Computed values

ωB97M-V//ωB97X-D3(BJ) run on gas-phase adduct of RuCl2(CO)2 with Si2H6 preceding oxidative addition to form Ru(SiH3)2Cl2(CO)2, spin multiplicity 1 (remark: not checked against measurements) finished: ΔH_298 with respect to the isolated reactants = -92.5 kJ mol⁻¹
rev-vdW-DF2 run on the reaction Mo(EtCp)2* → Mo(cyclo[C(CH2CH2)CHCHCHCH])(EtCp)* + H* on Mo(110) (remark: this method puts whole depositions too far uphill) finished: reaction energy relative to isolated adsorbed species, without coadsorbate interactions = -0.44 eV